Calculated properties

bixbyite In2O3 (Ia-3), interstitial N, net spin 2 μB at charge +1 and 1 μB at charge 0 by DFT-HSE06 -> generalized coordinate change ΔQ, charge states +1/0 2.60 amu^½ Å, max. atomic displacement, +1/0 0.12 Å
α-Al2O3 (R-3c), As on O's site, net spin 1 μB at charge 0 and 0 μB at charge -1 by DFT-r2SCAN -> generalized coordinate change ΔQ, charge states 0/-1 1.25 amu^½ Å, max. atomic displacement, 0/-1 0.12 Å
zinc-blende InP (F4̄3m), In-site Na, net spin 0 μB at charge 0 and 1 μB at charge -1 by DFT-r2SCAN (remark: the spin is unsure; one charge would lose its carrier to a band) -> generalized coordinate change ΔQ, charge states 0/-1 11.54 amu^½ Å, max. atomic displacement, 0/-1 0.99 Å
alpha-GaN, complex of Ga-site Mn and a N vacancy, net spin 4 μB at charge +3 and 3 μB at charge +2 by DFT-HSE06 -> generalized coordinate change ΔQ, charge states +3/+2 3.79 amu^½ Å, max. atomic displacement, +3/+2 0.25 Å
rutile SnO₂, Sn-site Cu, net spin 4 μB at charge +1 and 3 μB at charge 0, in a metastable form at charge 0 by DD-r2SCAN (remark: the spin is unsure) -> generalized coordinate change ΔQ, charge states +1/0 3.14 amu^½ Å, max. atomic displacement, +1/0 0.18 Å
alpha-quartz GeO₂ (P3₁21), Ge-site Y, net spin 1 μB at charge +2 and 2 μB at charge +1 by DFT-HSE06 (remark: it has rearranged away from the named sites; the same atoms are lower as another defect; the spin is unsure; may be a broken-symmetry spin state) -> generalized coordinate change ΔQ, charge states +2/+1 3.20 amu^½ Å, max. atomic displacement, +2/+1 0.26 Å
4H-SiC (P6₃mc), complex of a Si vacancy and a F interstitial defect, on the hexagonal site of Si, net spin 1 μB at charge 0 and 2 μB at charge -1 by DD-r2SCAN (remark: the spin is unsure; may be a broken-symmetry spin state) -> generalized coordinate change ΔQ, charge states 0/-1 1.31 amu^½ Å, max. atomic displacement, 0/-1 0.23 Å
Si-I, complex of Au on a lattice site and Bi on a lattice site, net spin 0 μB at charge 0 and 1 μB at charge -1 by DFT-r2SCAN (remark: the spin is unsure) -> generalized coordinate change ΔQ, charge states 0/-1 2.04 amu^½ Å, max. atomic displacement, 0/-1 0.08 Å
zinc-blende AlAs (F4̄3m), Al vacancy, net spin 2 μB at charge +1 and 3 μB at charge 0, in a metastable form at charge +1 by DFT-HSE06 (remark: the same atoms are lower as another defect; may be a broken-symmetry spin state; the spin is unsure) -> generalized coordinate change ΔQ, charge states +1/0 3.77 amu^½ Å, max. atomic displacement, +1/0 0.21 Å
monoclinic InGaZnO₄ (P2/m), complex of Zn-site Al and interstitial O, with its cations ordered, net spin 0 μB at charge +1 and 1 μB at charge 0, in a metastable form at charge +1 by DD-r2SCAN (remark: one charge is never the lowest (negative U)) -> generalized coordinate change ΔQ, charge states +1/0 3.95 amu^½ Å, max. atomic displacement, +1/0 0.52 Å
oxygen vacancy close to the interface between amorphous SiO₂ and (010) β-Ga₂O₃, 1.5 Å into the amorphous SiO2 from interface 1, at a site bonded to 2 Si by DFT-HSE06 (remark: one site in one model; a metastable level; includes a wider rearrangement of the stack; this method missed its lab check; includes rebonding) -> offset ΔQ of the potential energy minima in the configuration coordinate diagram, +1/0 19.5 amu^½ Å
diamond-cubic Ge (Fd3̄m), complex of Al on a lattice site and In on a lattice site, net spin 1 μB at charge -1 and 0 μB at charge -2 by DFT-HSE06 (remark: the pair isn't bound at some charges) -> generalized coordinate change ΔQ, charge states -1/-2 2.34 amu^½ Å, max. atomic displacement, -1/-2 0.11 Å
N_O defect near the interface between amorphous HfO₂ and the amorphous InGaZn₄O₇ beneath it, 4.0 Å into the amorphous InGaZn4O7 from interface 2, at a site bonded to 1 Ga + 2 Zn by DFT-HSE06 (remark: one site in one model; a metastable level; the glass itself may hold the carrier; includes a wider rearrangement of the stack; not converged with the cell's size; this method missed its lab check; includes rebonding) -> offset ΔQ of the potential energy minima in the configuration coordinate diagram, +4/+3 25.0 amu^½ Å
zinc-blende GaP (F-43m), vacancy of P, net spin 0 μB at charge +3 and 1 μB at charge +2 by HISS (remark: one charge is never the lowest (negative U)) -> generalized coordinate change ΔQ, charge states +3/+2 4.05 amu^½ Å, max. atomic displacement, +3/+2 0.24 Å
rhombohedral perovskite LaAlO₃, O vacancy, net spin 0 μB at charge +2 and 1 μB at charge +1 by DD-r2SCAN -> generalized coordinate change ΔQ, charge states +2/+1 2.69 amu^½ Å, max. atomic displacement, +2/+1 0.14 Å
wurtzite AlN (P6₃mc), interstitial Al, net spin 0 μB at charge +1 and 1 μB at charge 0 by DFT-r2SCAN -> generalized coordinate change ΔQ, charge states +1/0 2.59 amu^½ Å, max. atomic displacement, +1/0 0.38 Å
β-Si₃N₄, complex of Si-site Ti and a N vacancy, on the N site with 3 Si neighbours at a mean 1.73 Å, net spin 1 μB at charge 0 and 0 μB at charge -1 by DFT-HSE06 -> generalized coordinate change ΔQ, charge states 0/-1 1.67 amu^½ Å, max. atomic displacement, 0/-1 0.16 Å
zircon (ZrSiO₄), Si-site P, net spin 1 μB at charge -2 and 0 μB at charge -3, in a metastable form at charge -2 by HISS (remark: it has rearranged away from the named sites; one charge is never the lowest (negative U)) -> generalized coordinate change ΔQ, charge states -2/-3 3.70 amu^½ Å, max. atomic displacement, -2/-3 0.44 Å
HfZrO4 (Pc), F on O's site next to interstitial H, on the O site with 1 Hf + 2 Zr neighbours at a mean 2.11 Å, net spin 1 μB at charge -1 and 0 μB at charge -2 by DD-r2SCAN (remark: one charge is never the lowest (negative U)) -> generalized coordinate change ΔQ, charge states -1/-2 7.90 amu^½ Å, max. atomic displacement, -1/-2 1.00 Å
hexagonal La₂O₃, La-site Ge, net spin 1 μB at charge 0 and 0 μB at charge -1, in a metastable form at charge -1 by DFT-HSE06 (remark: one charge is never the lowest (negative U)) -> generalized coordinate change ΔQ, charge states 0/-1 4.85 amu^½ Å, max. atomic displacement, 0/-1 0.61 Å
monoclinic ZrO2 (P21/c), As on O's site, on the O site with 3 Zr neighbours at a mean 2.09 Å, net spin 0 μB at charge +7 and 1 μB at charge +6 by DD-r2SCAN (remark: it has rearranged away from the named sites; one charge is never the lowest (negative U); an unsure charge correction) -> generalized coordinate change ΔQ, charge states +7/+6 5.80 amu^½ Å, max. atomic displacement, +7/+6 0.62 Å
β-Ga₂O₃ (C2/m), complex of O-site S and a Ga vacancy, on the Ga site with 4 O neighbours at a mean 1.84 Å and the O site with 3 Ga neighbours at a mean 1.91 Å, net spin 1 μB at charge -2 and 0 μB at charge -3 by DFT-r2SCAN (remark: one charge is never the lowest (negative U)) -> generalized coordinate change ΔQ, charge states -2/-3 2.47 amu^½ Å, max. atomic displacement, -2/-3 0.22 Å
V_W near the a-Al₂O₃/1L-WSe₂ interface, 3.2 Å into the monolayer WSe2 from interface 2, at a site bonded to 6 Se by HSE06+D3(BJ) (remark: one site in one model; includes a wider rearrangement of the stack; the carrier is trapped on other atoms nearby; not converged with the cell's size; a broken-symmetry spin state; this method missed its lab check; includes rebonding) -> offset ΔQ of the potential energy minima in the configuration coordinate diagram, -1/-3 8.5 amu^½ Å
diamond (C), O-vacancy complex, net spin 2 μB at charge 0 and 3 μB at charge -1 by DD-r2SCAN (remark: the spin is unsure) -> generalized coordinate change ΔQ, charge states 0/-1 1.61 amu^½ Å, max. atomic displacement, 0/-1 0.30 Å